First-principles data

- OH-terminated α-cristobalite SiO$_{2}$(101) with 4.9 single Si-OH groups per nm², band of the O-H stretch of weakly hydrogen-bonded OH bonded to Si (the lower in wavenumber of 2 such; one mode per cell) at the reacting site before the step O-H* + Hf(MeCp)2Me(OMe) → O-Hf(MeCp)Me(OMe)* + MeCpH, simulation cell of 1.6 nm²: r2SCAN+rVV10 (remark: not checked against measurements) infrared band strength per cell for out-of-plane polarisation 18 km/mol
- bare Rh(111), band of the twist of NH2 bonded to N and Rh (mixed with the rock of NH2 bonded to N and Rh; one mode per cell) at the reacting site after the step N2H4 → NHNH2* + H* (N2H4 dissociates at a bond to H), 1.0 nm² cell: DFT (PBEsol) (remark: not checked against measurements; the product may have lower forms) infrared band strength per cell for out-of-plane polarisation 0.0 km/mol
- (110) face of zinc-blende ZnS covered with one H$_{2}$S per outermost zinc atom, with one in three molecules dissociated into SH and H, band of the wag of SH2 bonded to Zn (mixed with the rock of SH2 bonded to Zn; the higher in wavenumber of 2 such; one mode per cell) at the reacting site after the step S-H* + SiMe3(NMe2) → S-SiMe3* + HNMe2, simulation cell of 1.2 nm²: DFT (PBEsol) (remark: not checked against measurements; the product may have lower forms) infrared band strength per cell for out-of-plane polarisation 0.3 km/mol
- NH$_{2}$/NH-terminated β-Si$_{3}$N$_{4}$(10$\bar{1}$0) (4.5 NH$_{2}$ nm⁻², 4.5 NH nm⁻²), band of the symmetric C-H stretch of CH3 bonded to N (the higher in wavenumber of 2 such; 3 modes per cell) at the reacting site after the step N-H* + Hf(NMe2)4 → N-Hf(NMe2)3* + HNMe2, simulation cell of 1.3 nm²: rev-vdW-DF2 (remark: not checked against measurements; the product may have lower forms) infrared band strength per cell for out-of-plane polarisation 140 km/mol
- bare (0001)-oriented Ru, band of the bend of CH bonded to two C and Ru (mixed with the C-C stretch of CH bonded to two C and Ru; the 4th highest in wavenumber of 6 such; 2 modes per cell) at the reacting site after the step RuCp2 → C10H9Ru* + H* (RuCp2 dissociates at a C-H bond of a ring), simulation cell of 1.0 nm²: r2SCAN+rVV10 (remark: not checked against measurements; the product may have lower forms) infrared band strength per cell for out-of-plane polarisation 2.7 km/mol
- hydroxylated monoclinic ZrO2(-111), with 4.5 bridging OH per nm², band of the symmetric Mo-O stretch of O bonded to Mo and Zr (one mode per cell) at the reacting site after the step O-H* + MoO2Cl2 → O-MoO2Cl* + HCl, 1.3 nm² cell: r2SCAN+rVV10 (remark: not checked against measurements; the product may have lower forms) infrared band strength per cell for out-of-plane polarisation 60 km/mol
- hydroxylated (0001) surface of α-Al$_{2}$O$_{3}$ at a bridging OH coverage of 15.3 nm⁻², band of the torsion of CH3 bonded to Si (mixed with the skeletal bend at OH bonded to two Al; 3 modes per cell) at the reacting site before the step O-SiMe3* + ZnEt2 → O-ZnEt* + SiMe3Et (earlier: SiMe3(NMe2) binds at O-H and loses NMe2 as HNMe2), simulation cell of 1.4 nm²: r2SCAN+rVV10 (remark: not checked against measurements; less sure, as it couples to atoms that were held) infrared band strength per cell for out-of-plane polarisation 8.4 km/mol
- Si(100)-(2×1)-H phase with all dimers doubly occupied as H–Si–Si–H, band of the symmetric N-C stretch of CH2 bonded to C and N (mixed with the antisymmetric Hf-N stretch of N bonded to two C and Hf; skeletal bend at N bonded to two C and Hf; the lower in wavenumber of 2 such; one mode per cell) at the reacting site after the step Si-H* + Hf(NEt2)4 → Si-Hf(NEt2)3* + HNEt2, simulation cell of 1.2 nm²: rev-vdW-DF2 (remark: not checked against measurements; the product may have lower forms) infrared band strength per cell for out-of-plane polarisation 1.3 km/mol